Computed values

| crystal | symmetry | case | theory | result | experiment |
|---|---|---|---|---|---|
| Sr2FeAlO5 | P1 | - | r2SCAN+U | calculated least direct gap 2.42 eV | - |
| beta-MnS | - | - | GGA-PBE | formation energy -0.62 eV per atom | formation enthalpy = -47.6 kcal/mol (β, sphalerite, 298 K) |
| Cu4Rb5O9 | Immm | - | r²SCAN | volume 19.9 Å³ per atom | - |
| Co3Mn5Si2 | I41md | - | r2SCAN+rVV10 | magnetic moment 0.00 μB per atom | - |
| Mn2CoRbO4 | I-4 | - | r²SCAN | formation energy -1.56 eV per atom | - |
| NH4BH4 | F-43m | - | GGA-PBE | volume 10.2 Å³ per atom | - |
| VRbO3 | P21/m | spin polarization neglected | r²SCAN | formation energy -2.50 eV per atom | - |
| Na2Se | P-62m | - | r2SCAN+rVV10 | density 2.97 g/cm³; energy above competing phases 28 meV/atom; cohesive energy 2.88 eV/atom | Na2Se (Fm-3m): density = 2.625 g/cm³ (283 K), cohesive energy = 2.72 eV per atom (heats of formation) |
| PbPt8 | I4/mmm | - | r²SCAN | magnetic moment 0.00 μB per atom | - |
| LaMgCu2 | Fm-3m | - | r²SCAN | magnetic moment 0.00 μB per atom | - |
| YBS3 | Pna21 | - | GGA-PBE | formation energy -1.23 eV per atom | - |
| MnSe | P42cm | - | GGA-PBE | magnetic moment 0.00 μB per atom | - |
| Sr2Mn4GeP3 | C2/m | - | r²SCAN | magnetic moment 0.00 μB per atom | - |
| Zn11La3 | Immm | - | GGA-PBE | volume 19.8 Å³ per atom | - |
| ThAl2CaO6 | I-42m | - | r²SCAN | formation energy -3.55 eV per atom | - |
| KCrF3 | Fmmm | - | r2SCAN+U | formation energy -2.84 eV per atom | - |
| Z-phase TaCrN | P4/nmm | - | r²SCAN | volume 11.1 Å³ per atom | - |
| HfSc3P | Pbcm | - | r²SCAN | formation energy -0.59 eV per atom | - |
| As2O3 | P21 | - | r2SCAN+rVV10 | magnetic moment 0.00 μB per atom | - |
| PbCd3K2Sb4 | Cm | - | r²SCAN | magnetic moment 0.00 μB per atom | - |
| Ni2YB2 | C2/c | - | derived from the RPA on formation and cohesion (on PBEsol's orbitals) | heat of formation per weight by the RPA 1.142 kJ/g | - |
| SmRh5 | F-43m | - | GGA-PBE | volume 16.8 Å³ per atom | - |
| GaZnSc4 | I422 | - | r²SCAN | formation energy -0.33 eV per atom | - |
| AuCuK2Cl6 | P21/c | - | HSEsol | volume 26.4 Å³ per atom | - |
| CuCaO2Br | Cmmm | - | r2SCANh | magnetic moment 0.00 μB per atom | - |
| Tl2CoFeTe4 | I-42m | - | r²SCAN | density 7.10 g/cm³; energy above competing phases 97 meV/atom; cohesive energy 2.96 eV/atom | - |
| CrBrCl | Cm | - | r2SCAN+rVV10 | magnetic moment 0.00 μB per atom | - |
| double perovskite CoCa2TeO6 | - | - | r2SCAN+rVV10 | formation energy -2.21 eV per atom | - |
| ZrCuBa2O5 | P4/mmm | - | GGA-PBEsol | formation energy -2.59 eV per atom | - |
| AuLu2KO4 | P-3m1 | gap: HSE06, wavelength: 589, thickness: 500 | r2SCAN+rVV10 with independent particles and HSE06's gap, at 589 nm | refractive index at 589 nm, if that lies below the direct gap 2.20; birefringence at 589 nm, if that lies below the direct gap 0.186 | - |
| Mn2Li2OS2 | I4/mmm | - | a test of r2SCAN's magnetic order (no splitting calculated) | mean altermagnetic splitting in HSE06 0.000 eV | - |
| Li5Fe6P6 | Cmm2 | - | r²SCAN | largest atomic moment 2.42 μB; magnetisation 0.00 T; size of the spin polarisation at Fermi level 0.0 % | - |